First-principles data

DFT-r2SCAN gives monoclinic manganese bismuth selenide MnBi2Se4 in C2/m (under biaxial strain of -1.5% in the (001) plane) a calculated band gap of 0.7 eV.
PBE0@PBE predicts that monoclinic hafnium platinum sulfide HfPtS4 in P2/m has a calculated band gap of 1.8 eV.
mBJ predicts that rhombohedral ordered Ge0.2Si0.8 in R3m (under biaxial strain of +1% in the (10-10) plane) has a calculated band gap of 1.0 eV. As measured, Ge0.2Si0.8 (alloy, amorphous) has an optical gap of 1.62 eV (film, hydrogenated (a-Si1-xGex:H), glow discharge).
DFT-PBEsol predicts that Sn3GeO8 in P2 (-1% uniaxial strain along [010]) has a calculated band gap of 1.3 eV.
DFT-PBEsol predicts that L10 PtNi in P4/mmm (at 4 GPa) has a calculated band gap of 0.0 eV. Experimentally, Pt0.5Ni0.5 (alloy, disordered fcc, Fm-3m) at ambient pressure has a band gap of 0 eV (a metal, no gap).
HSE06@PBE gives Cd2ZnS3 in I-4m2 (+3% biaxial strain in the (001) plane, other dimensions held) a calculated band gap of 2.0 eV.
LDA (VWN) predicts that trigonal Al3NPAs in P3m1 (uniaxial [0001] strain of +2.4%) has a calculated band gap of 0.0 eV.
HSE06@PBE gives SnC2O6 in C222 a calculated band gap of 4.0 eV.
PBE0 predicts that tetragonal PbTiO3 in P4mm (+2% biaxial strain in the (001) plane, other dimensions held) has a calculated band gap of 3.7 eV.
optB88-vdW gives LaTaO4 in Cmmm (on the lattice of YTaO4) a calculated band gap of 2.3 eV.
LDA (VWN) gives FeOCl-type titanium nitride bromide (uniaxial [001] strain of -1.5%) a calculated band gap of 0.5 eV.
rSCAN predicts that Sn5Ge3 in Cm (+3% uniaxial strain along [010]) has a calculated band gap of 0.0 eV.
rev-vdW-DF2 gives rhombohedral ferrous chloride in R-3m (biaxially strained by +1.5% in the (0001) plane, cell otherwise fixed) a calculated band gap of 0.0 eV.
HSE06@PBE predicts that orthorhombic cesium lead oxide Cs2PbO3 in Cmc21 (at a pressure of 2 GPa) has a calculated band gap of 3.1 eV.
rSCAN gives hexagonal W3ZrS4Se4 in P-6m2 a calculated band gap of 0.0 eV.
rev-vdW-DF2 predicts that monoclinic hafnium vanadium telluride HfVTe4 in P2/m has a calculated band gap of 0.0 eV.